Calculated properties

[rev-vdW-DF2] α-cristobalite SiO2(101) with a single-silanol density of 4.9 nm⁻², band of the C-C stretch of CH bonded to two C and Ru (mixed with the bend of CH bonded to two C and Ru; the higher in wavenumber of 2 such; 2 modes per cell) at the reacting site before the step O-Ru(C5H5)* + H2O → O-Ru(OH)* + CpH (earlier: RuCp2 binds at O-H and loses Cp as CpH), in-plane cell area of 1.6 nm² (remark: such values missed their lab check in r2SCAN+rVV10): harmonic wavenumber (intensity-weighted mean) = 1341 cm-1